{"formula": "AgLiCl₂ (101̄0) surface", "sg": "#166", "case": "film 8.6 angstroms in thickness", "xc": "HSE03", "conduction band minimum below the vacuum level [eV]": 3.63}
{"formula": "Ga₂AlN₃ (112̄0) surface", "sg": "#156", "case": "film 4.8 angstroms in thickness", "xc": "r2SCAN+rVV10", "conduction band minimum below the vacuum level [eV]": 4.09}
{"formula": "silver chromium disulfide (112̄0) surface", "sg": "#160", "case": "film 7.1 angstroms in thickness", "xc": "r2SCAN meta-GGA", "conduction band minimum below the vacuum level [eV]": 4.90}
{"formula": "xenotime-type lutetium phosphate (110) surface", "case": "film 4.8 angstroms in thickness", "xc": "DFT (PBEsol)", "conduction band minimum below the vacuum level [eV]": 3.19}
{"formula": "GeSi2", "sg": "C2/c", "case": "(001) surface, 9.7 Å film, hydrogen-capped", "xc": "AM05", "conduction band minimum below the vacuum level [eV]": 3.56}
{"formula": "tungsten diselenide", "case": "nanosheet", "xc": "DFT (PBE)", "conduction band minimum below the vacuum level [eV]": 3.37}
{"formula": "SnGe", "sg": "F-43m", "case": "(110) surface, 6.6 Å film, hydrogen-capped", "xc": "DFT (PBE)", "conduction band minimum below the vacuum level [eV]": 3.81}
{"formula": "mercury telluride", "case": "thin film exposing the (110) face, thickness ~7 Å, Se replacing the outermost Te atoms", "xc": "DFT-LDA", "conduction band minimum below the vacuum level [eV]": 5.11}
{"formula": "lithium oxide (111) surface", "sg": "#225", "case": "film 13.4 angstroms in thickness", "xc": "HSE06@PBE", "conduction band minimum below the vacuum level [eV]": 0.90}
{"formula": "WMoO6", "sg": "Pmc21", "case": "sheet, 2 layers", "xc": "r2SCAN meta-GGA", "remark": "doubtful", "conduction band minimum below the vacuum level [eV]": 8.14}
{"formula": "SnPtS₄", "sg": "#10", "case": "nanosheet, 3-layer-thick film", "xc": "DFT-LDA", "conduction band minimum below the vacuum level [eV]": 5.20}
{"formula": "SnBiSbTe4", "sg": "C2/m", "case": "sheet, 2 layers", "xc": "HSE06@PBE", "conduction band minimum below the vacuum level [eV]": 4.19}
{"formula": "cesium strontium chloride (110) surface", "sg": "#63", "case": "film 12.4 angstroms in thickness", "xc": "PBE+D3", "conduction band minimum below the vacuum level [eV]": 1.48}
{"formula": "InGaAs₂ (112̄0) surface", "sg": "#156", "case": "film 8.3 angstroms in thickness", "xc": "DFT-LDA", "conduction band minimum below the vacuum level [eV]": 4.22}
{"formula": "BN", "sg": "P-6m2", "case": "sheet, 1 layer", "experiment": "BN (cubic, F-43m): electron affinity -0.3 eV", "xc": "DFT-LDA", "conduction band minimum below the vacuum level [eV]": 1.45}
{"formula": "GaAlNP (112̄0) surface", "sg": "#156", "case": "film 5.2 angstroms in thickness", "xc": "DFT (PBEsol)", "conduction band minimum below the vacuum level [eV]": 4.11}
{"formula": "YScAlN₃ (112̄0) surface", "sg": "#156", "case": "film 4.8 angstroms in thickness", "xc": "DFT (PBE)", "conduction band minimum below the vacuum level [eV]": 2.78}
{"formula": "Sb₄S₃Te₃", "sg": "#12", "case": "nanosheet, layer count 1", "xc": "PBE+D3(BJ)", "conduction band minimum below the vacuum level [eV]": 4.56}
{"formula": "1T-SnSSe", "case": "nanosheet, 3-layer-thick film", "xc": "PBE+D3(BJ)", "remark": "doubtful", "conduction band minimum below the vacuum level [eV]": 5.04}
{"formula": "TiRuTe (110) surface", "sg": "#216", "case": "film 10.7 angstroms in thickness", "xc": "DFT (PBEsol)", "conduction band minimum below the vacuum level [eV]": 3.84}
{"formula": "GaAl₃As₄ (112̄0) surface", "sg": "#160", "case": "film 6.0 angstroms in thickness", "xc": "PBE+D3", "conduction band minimum below the vacuum level [eV]": 4.89}
{"formula": "LuYO₃ (112̄0) surface", "sg": "#156", "case": "film 7.2 angstroms in thickness", "xc": "BLYP", "conduction band minimum below the vacuum level [eV]": 1.03}
{"formula": "ScSb3SeTe5", "sg": "Cm", "case": "sheet, 1 layer", "xc": "DFT-LDA", "remark": "doubtful", "conduction band minimum below the vacuum level [eV]": 4.14}
{"formula": "silicon (001) surface", "case": "H-capped slab of thickness 20.5 Å", "xc": "LAK", "conduction band minimum below the vacuum level [eV]": 3.68}
{"formula": "TiPt₂S₂Se₄", "sg": "#8", "case": "nanosheet, 2-layer-thick film", "xc": "r2SCAN+D3(BJ)", "remark": "doubtful", "conduction band minimum below the vacuum level [eV]": 5.29}
{"formula": "lead bromide", "sg": "#166", "case": "nanosheet, 2-layer-thick film", "xc": "DFT-LDA", "conduction band minimum below the vacuum level [eV]": 4.70}
{"formula": "SrCaPBr (110) surface", "sg": "#123", "case": "film 9.2 angstroms in thickness", "xc": "PBEsol+D3(BJ)", "conduction band minimum below the vacuum level [eV]": 2.80}
{"formula": "zinc-blende BeS", "sg": "F-43m", "case": "(110) surface, 20.7 Å film", "xc": "r2SCAN meta-GGA", "conduction band minimum below the vacuum level [eV]": 3.38}
{"formula": "InTaO4", "case": "(001) film, about 8 Å thick, with Se for the outermost O", "xc": "revTPSS", "conduction band minimum below the vacuum level [eV]": 5.46}
{"formula": "W2MoS6", "sg": "Cm", "case": "sheet, 2 layers", "xc": "rVV10", "remark": "doubtful", "conduction band minimum below the vacuum level [eV]": 4.32}
{"formula": "LaYO3", "sg": "P3m1", "case": "(11-20) surface, 7.6 Å film", "xc": "DFT (PBE)", "conduction band minimum below the vacuum level [eV]": 1.22}
{"formula": "Cd₅S₃SeTe (112̄0) surface", "sg": "#160", "case": "film 6.4 angstroms in thickness", "xc": "DFT (PBEsol)", "conduction band minimum below the vacuum level [eV]": 4.07}